Simulation summary

We ran AM05 on CdSnTe$_{2}$ (space group #65) (remark: doubtful) and found that its density of states within about 0.4 eV of the Fermi level is 0.217 states/eV per atom.
We ran vdW-DF-C09 on BaPtP (space group P213) (+1.5% uniaxial strain along [111]) and found that its density of states within about 0.4 eV of the Fermi level is 0.400 states/eV per atom.
When Au$_{2}$CuSn$_{3}$ (space group #12) (+1% uniaxial strain parallel to [010]) is calculated with PBEsol, the density of states within about 0.4 eV of the Fermi level is 0.354 states/eV per atom and the uniaxial stress, positive in tension is 0.403 GPa.
We ran r²SCAN on Nb$_{4}$VCr$_{2}$N$_{7}$ (space group #12) and found that its density of states within about 0.4 eV of the Fermi level is 0.382 states/eV per atom, its spin polarisation near the Fermi level is 17.06 % and its largest spin moment on one atom is 2.263 μB.
We ran PBE on Cd$_{3}$MnO$_{4}$ (space group #221) (-1.5% uniaxial strain parallel to [001]) and found that its density of states within about 0.4 eV of the Fermi level is 0.062 states/eV per atom and its largest spin moment on one atom is 4.547 μB.
We ran PBEsol on Zr$_{7}$NbN$_{8}$ (space group #12) and found that its density of states within about 0.4 eV of the Fermi level is 0.347 states/eV per atom.
We ran PBEsol on RuCoPd$_{2}$Si$_{8}$ (space group #99) (-1.5% biaxial strain parallel to (001)) and found that its density of states within about 0.4 eV of the Fermi level is 0.299 states/eV per atom, its energy relative to the unstrained cell is 2.465 meV/atom and its mean in-plane stress, positive in tension is -1.567 GPa.
We ran PBE+D3(BJ) on NbWTe4 (space group Pmn21) (+1.2% biaxial strain in the (100) plane) and found that its density of states within about 0.4 eV of the Fermi level is 0.387 states/eV per atom and its mean in-plane stress, positive in tension is 1.368 GPa.
We ran PBEsol on WTa$_{3}$O$_{8}$ (space group #47) and found that its density of states within about 0.4 eV of the Fermi level is 0.439 states/eV per atom.
When Cr$_{4}$OSe$_{3}$Cl$_{4}$ (space group #25) is calculated with PBE (remark: doubtful), the density of states within about 0.4 eV of the Fermi level is 0.252 states/eV per atom and the spin polarisation near the Fermi level is 93.66 %.
When MnFe$_{2}$Pd$_{2}$Ni$_{7}$ (space group #99) (under biaxial strain of +2% in the (001) plane, other dimensions fixed) is calculated with PBEsol, the density of states within about 0.4 eV of the Fermi level is 0.829 states/eV per atom, the spin polarisation near the Fermi level is -44.65 %, the largest spin moment on one atom is 3.543 μB, the energy relative to the unstrained cell is 12.22 meV/atom and the mean in-plane stress, positive in tension is 8.078 GPa.
When Mo3C (space group Pnma) is calculated with r²SCAN, the density of states within about 0.4 eV of the Fermi level is 0.545 states/eV per atom.
When Mn$_{2}$CoNi (space group #47) (-1% biaxial strain parallel to (001)) is calculated with LDA, the density of states within about 0.4 eV of the Fermi level is 1.325 states/eV per atom and the largest spin moment on one atom is 1.869 μB.
We ran PBE on Ti$_{3}$VSi$_{8}$ (space group #8) and found that its density of states within about 0.4 eV of the Fermi level is 0.381 states/eV per atom.
When TaMn$_{2}$ (space group #194) is calculated with PBEsol, the density of states within about 0.4 eV of the Fermi level is 1.422 states/eV per atom.
When ordered Hf$_{0.125}$Ti$_{0.875}$Si (space group #69) (+1% biaxial strain parallel to (100)) is calculated with r²SCAN, the density of states within about 0.4 eV of the Fermi level is 0.545 states/eV per atom, the energy relative to the unstrained cell is 1.622 meV/atom and the mean in-plane stress, positive in tension is 1.937 GPa.